Si0.74N0.26 glass (mass density 2.586 g cm⁻³) by r2SCAN+rVV10 (remark: a learned potential made the glass) => Cahill–Pohl κ_min at 300 K 1.2 W/(m·K), Cahill minimum lattice thermal conductivity κ_min at high temperature 1.6 W/(m·K), v_L 8.46 km/s, transverse acoustic velocity 4.85 km/s
amorphous Hf70Lu30 oxynitride with 50% N by r2SCAN+rVV10 (remark: a learned potential made the glass) => Cahill–Pohl κ_min at 300 K 0.85 W/(m·K), Cahill minimum lattice thermal conductivity κ_min at high temperature 0.93 W/(m·K), v_L 4.64 km/s, transverse acoustic velocity 2.39 km/s
Al2O3-doped ZnO glass (11.1 mol% Al2O3) by r2SCAN+rVV10 (remark: a learned potential made the glass) => Cahill–Pohl κ_min at 300 K 1.0 W/(m·K), Cahill minimum lattice thermal conductivity κ_min at high temperature 1.1 W/(m·K), v_L 5.49 km/s, transverse acoustic velocity 2.66 km/s
Ta2O5-HfO2-Nb2O5 glass (36.1 mol% HfO2 and 6.6 mol% Nb2O5, balance Ta2O5) by r2SCAN+rVV10 (remark: a learned potential made the glass) => Cahill–Pohl κ_min at 300 K 0.76 W/(m·K), Cahill minimum lattice thermal conductivity κ_min at high temperature 0.81 W/(m·K), v_L 4.06 km/s, transverse acoustic velocity 2.18 km/s